compound & symmetry & system & method & remark & strain energy per atom [meV atom⁻¹] & mean in-plane stress (negative in compression) [GPa] \\
\hline
IrCr5 & #123 & +3% biaxial strain in the (001) plane, other dimensions held & PBEsol & doubtful & 31.30 & 12.82 \\
ZnCdSSe & #186 & -2% biaxial strain in the (10-10) plane & PBEsol & - & 6.040 & -1.981 \\
CoFeCrYC & #47 & -3% biaxial strain in the (001) plane & PET-OMat-S (machine-learned potential) & - & 21.97 & -10.21 \\
Mg3Cd3S4Se2 & P3m1 & -3% biaxial strain in the (0001) plane & PET-OMat-S (machine-learned potential) & - & 12.56 & -2.672 \\